Formula & Space group & System & Theory & Remark & Result \\
\hline
Fe$_{2}$Pd$_{3}$Pt$_{3}$ & Fmm2 & - & LDA & - & density of states within about 0.4 eV of the Fermi level 1.011 states/eV per atom; spin polarisation near the Fermi level -16.49 %; largest spin moment on one atom 3.131 μB \\
CdZnS$_{2}$ & P3m1 & - & HSE06@PBE & - & calculated widest gap near the Fermi level 2.449 eV; calculated gap between filled and empty levels 2.449 eV \\
Si4GeSn3 & R3m & - & GGA-PBEsol & - & lattice constant a 4.164 Å; lattice constant c 40.83 Å \\
AuCrO$_{2}$ & C2/m & neutral V$_{Cr}$ defect, 32-atom cell & r²SCAN+rVV10 & doubtful: the moment doesn't fit the electron count, so bands are partly filled on this k-mesh & net spin moment of the cell 1.854 μB; largest spin moment on one atom 2.337 μB \\
BeZnSe2 & I-42d & (110) surface, 5.8 Å film & HSE06@PBE & - & ionization energy 6.6 eV \\
W$_{2}$MoS$_{3}$Se$_{3}$ & Cm & free-standing 2D crystal, 2 layers & HSE06@PBE & - & calculated band gap 1.7 eV \\
MnCoSn$_{2}$ & Fm$\bar{3}$m & - & r²SCAN & not the ground state & density of states within about 0.4 eV of the Fermi level 0.758 states/eV per atom; spin polarisation near the Fermi level -45.21 %; largest spin moment on one atom 3.877 μB \\
PtNiGe$_{2}$ & Pmc2$_{1}$ & - & PET-OMat-S (machine-learned potential) & - & energy of formation -0.4 eV/atom \\